Computed values

Crystal; Space group; Case; Theory; Magnetic moment [μB per atom]
KUCuS3; Cmcm; +1.5% uniaxial strain along [001]; BEEF-vdW; 0.33
monoclinic CoAgRu6; P2/m, #10; on the lattice of CoAgCu6; r2SCAN; 0.21